At the DFT-r2SCAN level, Mg3Hg2S5 (I-4m2) shows an electron effective mass of 0.23 electron masses.